Relaxed structures from a DFT study of Te on Si's site at the 90° Shockley partial in Si (Fd-3m)

They can include metastable forms and reference structures, such as a clean host or a free molecule. Learned potentials proposed many of the starting structures, and made any amorphous part.

The defect in the dipole's cell (Si575Te), relaxed in r2SCAN:
576
Lattice="18.8433 -18.9121 -0.0004 21.0148 18.9121 -0.0003 0 0 15.3992" pbc="T T T"
Si 16.46 -12.989 0.039
Si 23.084 -12.992 0.042
Si 18.674 -12.202 0.034
Si 25.256 -12.159 0.037
Si 11.93 -9.852 0.028
Si 7.475 -6.658 0.048
Si 9.705 -5.79 0.044
Si 30.72 5.794 0.039
Si 32.951 6.662 0.041
Si 26.255 9.057 0.002
Si 21.787 9.852 -0.002
Si 28.495 9.855 0.03
Si 15.175 12.168 0.026
Si 21.756 12.212 0.034
Si 17.349 13.004 0.037
Si 23.971 12.999 0.044
Si 21.01 -16.151 0.092
Si 16.562 -15.347 0.076
Si 9.695 -3.374 0.066
Si 31.792 -2.856 0.105
Si 5.071 -2.749 0.102
Si 35.367 2.763 0.083
Si 8.647 2.896 0.127
Si 30.733 3.379 0.052
Si 4.343 3.567 0.096
Si 17.258 15.356 0.075
Si 23.874 15.359 0.084
Si 19.433 16.166 0.085
Si 4.745 -0.392 0.25
Si 37.977 -0.387 0.154
Si 2.491 0.404 0.175
Si 35.732 0.412 0.199
Si 31.354 -0.572 0.451
Si 9.091 0.617 0.528
Si 11.357 0.627 1.428
Si 29.112 -0.503 1.521
Si 28.513 -2.74 1.553
Si 15.738 -0.397 1.697
Si 24.665 0.41 1.732
Si 30.763 -6.807 1.831
Si 26.367 -5.925 1.845
Si 26.381 -3.585 1.824
Si 13.147 -3.476 1.825
Si 19.898 -3.54 1.837
Si 15.446 -2.743 1.823
Si 22.133 -2.728 1.83
Si 22.404 -0.378 1.778
Si 17.997 0.395 1.764
Si 18.282 2.744 1.823
Si 24.968 2.755 1.836
Si 11.776 2.909 1.786
Si 27.27 3.484 1.839
Si 13.99 3.594 1.807
Si 20.518 3.551 1.837
Si 14.055 5.932 1.846
Si 15.295 -9.84 1.925
Si 21.945 -9.844 1.919
Si 28.519 -9.801 1.866
Si 17.526 -9.055 1.916
Si 24.141 -9.038 1.91
Si 17.558 -6.693 1.878
Si 24.158 -6.693 1.875
Si 13.083 -5.857 1.878
Si 19.79 -5.899 1.872
Si 20.63 5.91 1.873
Si 27.337 5.863 1.887
Si 16.26 6.702 1.869
Si 22.863 6.701 1.883
Si 9.686 6.794 1.863
Si 16.286 9.045 1.906
Si 22.898 9.064 1.919
Si 11.909 9.787 1.864
Si 25.13 9.848 1.93
Si 18.481 9.854 1.917
Si 17.699 -16.141 2.009
Si 19.896 -15.349 2.009
Si 13.095 -13.018 1.971
Si 19.788 -12.994 1.965
Si 15.321 -12.21 1.958
Si 21.985 -12.199 1.96
Si 10.814 -9.029 1.954
Si 10.826 -6.624 1.957
Si 32.933 -5.982 1.965
Si 6.319 -5.888 1.978
Si 32.892 -3.656 1.988
Si 6.247 -3.515 2.015
Si 8.467 -2.651 2.026
Si 35.016 -2.744 2.008
Si 31.968 2.662 2.006
Si 5.439 2.767 2.032
Si 34.187 3.523 1.998
Si 7.568 3.658 2.039
Si 7.507 5.99 1.968
Si 29.597 6.625 1.954
Si 29.609 9.03 1.955
Si 18.446 12.208 1.956
Si 25.107 12.218 1.964
Si 20.644 13.005 1.965
Si 20.541 15.36 2.005
Si 22.738 16.153 2.015
Si 1.424 -0.398 2.093
Si 34.665 -0.392 2.137
Si 39.036 0.413 2.08
Si 5.809 0.42 2.202
Si 32.4 0.329 2.304
Si 8.087 -0.312 2.387
Si 12.372 -0.306 3.422
Si 27.997 0.321 3.507
Si 14.664 0.404 3.597
Te 29.656 -3.743 3.713
Si 12.024 -2.648 3.741
Si 19.071 -0.398 3.697
Si 25.722 -0.371 3.655
Si 21.322 0.412 3.705
Si 14.997 2.747 3.724
Si 10.774 3.756 3.737
Si 18.637 -9.843 3.846
Si 25.212 -9.835 3.842
Si 14.167 -9.052 3.846
Si 27.413 -9.075 3.799
Si 20.852 -9.049 3.84
Si 27.374 -6.753 3.789
Si 14.196 -6.671 3.807
Si 20.881 -6.69 3.802
Si 29.642 -6.305 3.8
Si 16.45 -5.904 3.797
Si 23.095 -5.883 3.796
Si 16.548 -3.541 3.754
Si 23.195 -3.527 3.762
Si 18.808 -2.75 3.756
Si 25.413 -2.714 3.751
Si 28.385 2.662 3.764
Si 21.603 2.762 3.76
Si 17.218 3.538 3.751
Si 23.864 3.55 3.765
Si 17.325 5.895 3.79
Si 23.968 5.912 3.804
Si 10.781 6.061 3.777
Si 13.001 6.734 3.777
Si 19.539 6.699 3.802
Si 26.223 6.677 3.815
Si 13.01 9.055 3.797
Si 19.573 9.058 3.838
Si 15.206 9.829 3.837
Si 21.787 9.852 3.848
Si 21.008 -16.153 3.943
Si 16.558 -15.35 3.927
Si 16.458 -12.99 3.889
Si 23.08 -12.996 3.892
Si 18.673 -12.203 3.884
Si 25.253 -12.168 3.888
Si 11.928 -9.855 3.877
Si 7.475 -6.658 3.898
Si 9.705 -5.79 3.894
Si 9.696 -3.374 3.915
Si 35.362 2.76 3.936
Si 30.726 3.369 3.9
Si 4.34 3.564 3.947
Si 30.716 5.787 3.888
Si 32.948 6.657 3.891
Si 26.254 9.057 3.851
Si 28.494 9.854 3.88
Si 15.183 12.163 3.882
Si 21.756 12.212 3.885
Si 17.352 13.005 3.887
Si 23.971 12.999 3.894
Si 17.251 15.356 3.931
Si 23.874 15.358 3.934
Si 19.428 16.166 3.936
Si 5.07 -2.749 3.953
Si 32.022 -2.743 3.966
Si 37.966 -0.387 4.008
Si 2.488 0.402 4.029
Si 8.648 2.896 3.977
Si 4.744 -0.393 4.102
Si 35.714 0.406 4.056
Si 31.323 -0.536 4.269
Si 9.092 0.618 4.378
Si 11.359 0.627 5.277
Si 29.073 -0.516 5.382
Si 15.738 -0.397 5.547
Si 22.384 -0.379 5.633
Si 17.997 0.395 5.615
Si 24.635 0.413 5.592
Si 11.776 2.909 5.636
Si 28.518 -9.804 5.726
Si 17.556 -6.694 5.727
Si 24.156 -6.692 5.726
Si 13.083 -5.857 5.728
Si 19.788 -5.901 5.723
Si 26.366 -5.923 5.725
Si 26.404 -3.583 5.683
Si 13.147 -3.476 5.674
Si 19.893 -3.542 5.686
Si 15.446 -2.743 5.673
Si 22.126 -2.73 5.682
Si 18.281 2.744 5.673
Si 24.962 2.756 5.688
Si 27.263 3.487 5.691
Si 13.991 3.593 5.657
Si 20.517 3.551 5.688
Si 14.056 5.931 5.698
Si 20.629 5.91 5.723
Si 27.333 5.865 5.737
Si 16.261 6.701 5.72
Si 22.862 6.701 5.733
Si 9.686 6.792 5.715
Si 11.91 9.778 5.73
Si 13.091 -13.022 5.821
Si 19.787 -12.994 5.815
Si 15.318 -12.213 5.808
Si 21.984 -12.199 5.811
Si 15.292 -9.842 5.775
Si 21.944 -9.844 5.77
Si 17.524 -9.057 5.766
Si 10.813 -9.03 5.804
Si 24.141 -9.037 5.764
Si 30.767 -6.818 5.771
Si 10.826 -6.625 5.807
Si 32.935 -5.981 5.81
Si 6.32 -5.888 5.828
Si 28.571 -2.76 5.823
Si 34.178 3.518 5.849
Si 7.507 5.989 5.82
Si 29.595 6.622 5.804
Si 16.286 9.044 5.759
Si 29.609 9.028 5.805
Si 22.898 9.064 5.769
Si 25.13 9.848 5.78
Si 18.481 9.854 5.767
Si 18.445 12.208 5.808
Si 25.107 12.218 5.814
Si 20.643 13.005 5.815
Si 17.697 -16.141 5.86
Si 19.894 -15.35 5.86
Si 32.886 -3.655 5.915
Si 6.247 -3.516 5.865
Si 8.467 -2.651 5.876
Si 35.011 -2.745 5.869
Si 1.417 -0.399 5.946
Si 39.026 0.411 5.935
Si 31.955 2.659 5.857
Si 5.439 2.767 5.882
Si 7.568 3.657 5.89
Si 20.539 15.36 5.856
Si 22.736 16.153 5.865
Si 34.632 -0.397 5.993
Si 5.811 0.42 6.051
Si 8.089 -0.312 6.236
Si 32.349 0.317 6.163
Si 12.372 -0.306 7.272
Si 27.968 0.332 7.339
Si 14.664 0.404 7.447
Si 25.697 -0.379 7.503
Si 27.417 -6.738 7.647
Si 29.631 -6.057 7.648
Si 16.449 -5.904 7.647
Si 23.091 -5.886 7.649
Si 29.675 -3.753 7.633
Si 16.548 -3.542 7.604
Si 23.187 -3.53 7.611
Si 18.807 -2.75 7.607
Si 25.403 -2.726 7.608
Si 12.024 -2.648 7.591
Si 19.067 -0.398 7.551
Si 21.315 0.412 7.562
Si 14.996 2.747 7.575
Si 28.379 2.667 7.612
Si 21.601 2.762 7.612
Si 17.217 3.538 7.601
Si 23.861 3.551 7.617
Si 10.774 3.755 7.587
Si 17.325 5.894 7.641
Si 10.781 6.06 7.629
Si 13.002 6.729 7.63
Si 16.455 -12.991 7.739
Si 23.083 -12.993 7.742
Si 18.671 -12.204 7.734
Si 25.255 -12.161 7.738
Si 11.927 -9.855 7.727
Si 18.635 -9.845 7.696
Si 25.222 -9.827 7.693
Si 14.166 -9.052 7.696
Si 20.849 -9.051 7.69
Si 27.419 -9.057 7.653
Si 7.475 -6.658 7.748
Si 14.195 -6.671 7.657
Si 20.879 -6.693 7.652
Si 9.705 -5.79 7.744
Si 30.714 5.787 7.739
Si 23.967 5.913 7.655
Si 19.538 6.7 7.652
Si 26.221 6.678 7.666
Si 32.946 6.657 7.741
Si 13.012 9.046 7.659
Si 19.572 9.058 7.688
Si 26.254 9.058 7.701
Si 15.204 9.833 7.688
Si 21.787 9.852 7.698
Si 28.494 9.854 7.729
Si 15.176 12.168 7.738
Si 21.756 12.212 7.735
Si 17.348 13.004 7.738
Si 23.971 12.999 7.744
Si 21.01 -16.152 7.792
Si 16.555 -15.351 7.777
Si 9.696 -3.374 7.765
Si 31.786 -2.852 7.822
Si 5.07 -2.749 7.802
Si 35.357 2.758 7.786
Si 8.648 2.895 7.828
Si 30.722 3.369 7.754
Si 4.342 3.566 7.796
Si 17.254 15.356 7.79
Si 23.874 15.358 7.784
Si 19.429 16.166 7.788
Si 37.951 -0.389 7.863
Si 2.491 0.403 7.877
Si 35.691 0.402 7.91
Si 4.745 -0.393 7.951
Si 31.297 -0.573 8.145
Si 9.093 0.617 8.227
Si 11.359 0.627 9.127
Si 29.048 -0.582 9.169
Si 15.737 -0.398 9.399
Si 24.637 0.412 9.446
Si 26.432 -3.582 9.525
Si 13.146 -3.476 9.524
Si 19.893 -3.542 9.537
Si 28.639 -2.869 9.503
Si 15.445 -2.744 9.523
Si 22.126 -2.731 9.534
Si 22.386 -0.379 9.486
Si 17.995 0.395 9.468
Si 18.281 2.744 9.524
Si 24.961 2.756 9.539
Si 11.776 2.908 9.487
Si 27.263 3.488 9.542
Si 13.991 3.592 9.509
Si 20.516 3.551 9.539
Si 15.292 -9.842 9.625
Si 21.944 -9.846 9.62
Si 28.522 -9.8 9.574
Si 17.523 -9.057 9.616
Si 24.14 -9.038 9.613
Si 30.744 -6.787 9.576
Si 17.556 -6.694 9.577
Si 24.159 -6.694 9.576
Si 13.083 -5.857 9.578
Si 19.788 -5.901 9.573
Si 26.362 -5.919 9.563
Si 14.056 5.929 9.551
Si 20.629 5.91 9.573
Si 27.333 5.866 9.587
Si 16.26 6.702 9.57
Si 22.861 6.702 9.583
Si 9.687 6.796 9.565
Si 16.285 9.046 9.609
Si 22.898 9.065 9.619
Si 11.905 9.808 9.572
Si 25.13 9.849 9.629
Si 18.48 9.855 9.617
Si 17.697 -16.142 9.709
Si 19.894 -15.35 9.708
Si 13.09 -13.021 9.671
Si 19.787 -12.995 9.665
Si 15.317 -12.212 9.658
Si 21.984 -12.2 9.661
Si 10.813 -9.029 9.654
Si 10.826 -6.624 9.657
Si 32.919 -5.97 9.66
Si 6.32 -5.888 9.678
Si 32.866 -3.639 9.728
Si 6.247 -3.516 9.714
Si 8.468 -2.651 9.725
Si 34.996 -2.749 9.718
Si 31.956 2.656 9.71
Si 5.441 2.768 9.732
Si 34.178 3.52 9.7
Si 7.568 3.66 9.739
Si 7.508 5.991 9.669
Si 29.594 6.625 9.654
Si 29.609 9.03 9.654
Si 18.444 12.209 9.658
Si 25.107 12.219 9.664
Si 20.642 13.005 9.664
Si 20.54 15.36 9.706
Si 22.737 16.153 9.715
Si 1.421 -0.398 9.792
Si 39.03 0.412 9.779
Si 34.622 -0.402 9.858
Si 5.812 0.421 9.9
Si 32.332 0.313 10.024
Si 8.089 -0.312 10.086
Si 12.371 -0.306 11.123
Si 28.03 0.318 11.17
Si 25.739 -0.384 11.336
Si 14.663 0.402 11.298
Si 29.661 -3.735 11.432
Si 25.419 -2.73 11.44
Si 12.024 -2.649 11.441
Si 19.068 -0.399 11.402
Si 21.318 0.412 11.414
Si 14.997 2.745 11.425
Si 10.774 3.757 11.437
Si 18.637 -9.843 11.546
Si 25.225 -9.824 11.541
Si 14.167 -9.051 11.546
Si 20.851 -9.049 11.539
Si 27.421 -9.047 11.498
Si 14.196 -6.67 11.507
Si 20.881 -6.69 11.502
Si 27.426 -6.727 11.485
Si 29.642 -6.041 11.484
Si 16.45 -5.904 11.497
Si 23.094 -5.883 11.495
Si 16.547 -3.541 11.455
Si 23.199 -3.527 11.458
Si 18.806 -2.75 11.457
Si 28.391 2.66 11.455
Si 21.602 2.763 11.462
Si 17.217 3.538 11.451
Si 23.862 3.551 11.468
Si 17.324 5.895 11.49
Si 23.967 5.914 11.505
Si 10.781 6.062 11.477
Si 12.999 6.74 11.477
Si 19.538 6.7 11.502
Si 26.222 6.681 11.515
Si 13.005 9.062 11.498
Si 19.573 9.058 11.538
Si 15.201 9.838 11.535
Si 21.787 9.852 11.548
Si 21.011 -16.151 11.641
Si 16.558 -15.349 11.626
Si 16.458 -12.99 11.588
Si 23.084 -12.992 11.592
Si 18.673 -12.203 11.583
Si 25.256 -12.158 11.587
Si 11.928 -9.853 11.577
Si 7.475 -6.658 11.597
Si 9.706 -5.79 11.594
Si 9.696 -3.374 11.615
Si 35.362 2.761 11.635
Si 30.728 3.377 11.604
Si 4.343 3.567 11.645
Si 30.717 5.792 11.589
Si 32.948 6.661 11.591
Si 26.254 9.06 11.551
Si 28.494 9.856 11.579
Si 15.172 12.172 11.58
Si 21.756 12.212 11.584
Si 17.345 13.006 11.586
Si 23.971 12.999 11.594
Si 17.249 15.358 11.633
Si 23.875 15.358 11.633
Si 19.426 16.165 11.636
Si 31.787 -2.87 11.664
Si 5.072 -2.749 11.651
Si 37.962 -0.388 11.706
Si 2.493 0.404 11.724
Si 8.648 2.897 11.677
Si 4.747 -0.392 11.799
Si 35.709 0.408 11.754
Si 31.338 -0.589 12.033
Si 9.092 0.618 12.077
Si 29.086 -0.58 13.028
Si 11.358 0.627 12.977
Si 15.737 -0.398 13.249
Si 28.647 -2.866 13.315
Si 22.406 -0.38 13.329
Si 17.995 0.396 13.318
Si 24.669 0.409 13.284
Si 11.776 2.909 13.336
Si 28.522 -9.798 13.418
Si 30.743 -6.78 13.416
Si 17.558 -6.693 13.427
Si 24.162 -6.69 13.422
Si 13.084 -5.856 13.428
Si 19.79 -5.9 13.422
Si 26.366 -5.914 13.4
Si 26.438 -3.575 13.369
Si 13.147 -3.476 13.375
Si 19.895 -3.541 13.385
Si 15.446 -2.743 13.374
Si 22.127 -2.729 13.375
Si 18.281 2.744 13.374
Si 24.97 2.755 13.385
Si 27.27 3.49 13.384
Si 13.99 3.593 13.356
Si 20.516 3.552 13.389
Si 14.055 5.931 13.395
Si 20.629 5.91 13.423
Si 27.336 5.868 13.433
Si 16.259 6.704 13.418
Si 22.862 6.702 13.433
Si 9.687 6.798 13.413
Si 11.904 9.814 13.42
Si 13.094 -13.017 13.52
Si 19.789 -12.993 13.514
Si 15.321 -12.21 13.508
Si 21.986 -12.198 13.51
Si 15.294 -9.84 13.475
Si 21.947 -9.844 13.468
Si 17.525 -9.055 13.466
Si 10.814 -9.028 13.504
Si 24.142 -9.035 13.46
Si 10.826 -6.623 13.507
Si 32.921 -5.973 13.511
Si 6.32 -5.888 13.528
Si 34.185 3.525 13.549
Si 7.508 5.992 13.518
Si 29.597 6.627 13.504
Si 16.284 9.048 13.454
Si 29.609 9.031 13.504
Si 22.898 9.065 13.469
Si 25.13 9.848 13.48
Si 18.48 9.855 13.466
Si 18.444 12.209 13.504
Si 25.107 12.219 13.514
Si 20.642 13.005 13.514
Si 17.7 -16.14 13.557
Si 19.897 -15.349 13.557
Si 32.869 -3.644 13.575
Si 6.247 -3.515 13.564
Si 8.467 -2.651 13.575
Si 34.999 -2.749 13.565
Si 1.425 -0.397 13.639
Si 39.038 0.414 13.624
Si 31.965 2.661 13.558
Si 5.44 2.768 13.581
Si 7.568 3.66 13.589
Si 20.542 15.36 13.553
Si 22.739 16.153 13.563
Si 34.657 -0.398 13.701
Si 5.811 0.421 13.75
Si 8.089 -0.312 13.935
Si 32.385 0.328 13.878
Si 12.37 -0.306 14.972
Si 28.054 0.333 15.025
Si 14.662 0.404 15.147
Si 29.676 -3.737 15.235
Si 19.075 -0.398 15.248
Si 25.757 -0.377 15.19
Si 27.42 -9.051 15.345
Si 27.419 -6.731 15.324
Si 29.632 -6.043 15.326
Si 16.451 -5.903 15.347
Si 23.096 -5.883 15.342
Si 16.55 -3.541 15.305
Si 23.191 -3.526 15.303
Si 18.81 -2.75 15.307
Si 25.408 -2.721 15.274
Si 12.023 -2.648 15.291
Si 21.328 0.411 15.256
Si 14.995 2.747 15.274
Si 28.396 2.677 15.302
Si 21.605 2.762 15.31
Si 17.217 3.539 15.301
Si 23.867 3.55 15.315
Si 10.773 3.756 15.286
Si 17.324 5.896 15.339
Si 10.78 6.061 15.325
Si 13 6.733 15.324
Si 13.01 9.052 15.336
Si 18.638 -9.842 15.395
Si 25.224 -9.825 15.389
Si 14.168 -9.05 15.396
Si 20.852 -9.048 15.388
Si 14.197 -6.67 15.357
Si 20.883 -6.69 15.352
Si 23.969 5.912 15.353
Si 19.538 6.7 15.351
Si 26.225 6.676 15.365
Si 19.572 9.059 15.387
Si 15.205 9.833 15.385
